Simulation summary

| compound | symmetry | theory | result |
|---|---|---|---|
| PbSn3O8 | Cmmm | r2SCAN+rVV10 | mass per unit volume 7.68 g/cc; signed distance to the hull of all other phases (positive above) 10 meV atom⁻¹; cohesive energy per atom 4.74 eV per atom |
| IrBeB | P63mc | r²SCAN | mass per unit volume 11.78 g/cc; cohesive energy per atom 5.97 eV per atom; electronic density of states at the Fermi level N(EF) 0.25 per eV per atom |
| CsK2CrO4 | I-42m | r2SCAN+U | mass per unit volume 3.44 g/cc |
| Rb2CuInI6 | P21/c | r2SCAN+rVV10 | mass per unit volume 4.93 g/cc; signed distance to the hull of all other phases (positive above) 50 meV atom⁻¹; cohesive energy per atom 2.66 eV per atom |